compound, system, functional, length of the new H-N bond in the product [Å]
clean TiN(100), "reaction IMe → C5H7N2* + H* (by C-H scission, with the H going to the surface's N; IMe = 1,3-dimethylimidazol-2-ylidene), 1.16 nm² cell", r2SCAN+rVV10, 1.03